DFT results

formula & system & method & remark & result \\
\hline
polar o-ZrO2 with 6.25% of the cations replaced by Si & (111) film, ε_xx = ε_yy = -2%, single SQS cell (Zr30Si2O64), lowest unconstrained switching pathway found, 32 f.u. switched & HSE06 on r2SCAN+rVV10 geometries & the polar phase is strongly distorted & calculated band gap (at the transition state) 5.3 eV \\
layered hexagonal GaN, held flat, with Hf substituted on 12.5% of cation sites and 4.17% of cation sites left vacant for charge compensation & fully relaxed Ga40Hf6N48 supercell, one special quasi-random structure & HSE06 on r2SCAN+rVV10 geometries & this method missed its lab check & calculated band gap (counting any defect levels) 2.7 eV \\
wurtzite GaN doped with 41.7% Gd on the cation sites & stress-free, one Ga28Gd20N48 SQS, most favourable unconstrained ferroelectric reversal path identified in a cell of 48 f.u. & HSE06 on r2SCAN+rVV10 geometries & 4f levels left out & calculated band gap (at the transition state) 2.6 eV \\
layered hexagonal AlN alloyed with Zn and V (8.33% and 4.17% of the cation sublattice, respectively), flat layers imposed & fully relaxed Al42Zn4V2N48 supercell, one special quasi-random structure & HSE06 on r2SCAN+rVV10 geometries & this method missed its lab check & calculated band gap (counting any defect levels) 1.5 eV \\
polar orthorhombic (Pca21) HfO2 with La on 6.25% of the cation sites and Nb on 6.25% of the cation sites & (001) film, -2% epitaxial strain, one Hf28La2Nb2O64 SQS supercell & r2SCAN+rVV10 & not checked against measurements & calculated band gap (counting any defect levels) 3.5 eV \\
van der Waals stack of two oppositely oriented SnS2 monolayers in the AbC AcB arrangement & atomic planes listed from the bottom, A/B/C for anions and a/b/c for cations & r2SCAN+rVV10 & not checked against measurements & calculated band gap 1.8 eV \\
polar Pca2₁ HfO2 containing Sr on 3.12% of cation sites together with compensating O-site vacancies on 1.56% of O sites & (111) film, -3% biaxial strain, Hf31SrO63 SQS cell, homogeneous polarization switching via the tetragonal phase & HSE06 on r2SCAN+rVV10 geometries & the tetragonal structure is no minimum here, so the path may pass by others & calculated band gap (at the transition state) 5.1 eV \\
rutile cell of 8 TiO2 formula units with substitution of 1 Ta for Ti and 1 N for O & energetically most favorable arrangement found, stress-free monoclinic cell (Cm) & DFT-PBEsol & not checked against measurements & calculated band gap 1.8 eV \\
polar o-phase of HfO2 (space group Pca2_1) doped with Ta at 12.5% of cation sites and charge-balanced by vacancies on 3.12% of cation sites & fully relaxed Hf27Ta4O64 supercell, one special quasi-random structure & HSE06 on r2SCAN+rVV10 geometries & not checked against measurements & calculated band gap (counting any defect levels) 5.2 eV \\
wurtzite Al0.67Sc0.33N doped with 8.33% In on the cation sites & fully relaxed Al28Sc16In4N48 supercell, one special quasi-random structure & hybrid DFT (HSE06) & this method missed its lab check & calculated band gap (counting any defect levels) 4.3 eV \\
F-doped anatase TiO2 with 4 F substituting for O and 1 titanium vacancy per 8 formula units & space group P2, fully optimized lattice, most stable atomic arrangement found & HSE06 on r2SCAN+rVV10 geometries & not checked against measurements & calculated band gap 3.7 eV \\
polar o-Hf0.25Zr0.75O2 with 6.25% of the cations replaced by Ge & fully relaxed Zr23Hf7Ge2O64 supercell, one special quasi-random structure & HSE06 on r2SCAN+rVV10 geometries & not checked against measurements & calculated band gap (counting any defect levels) 5.5 eV \\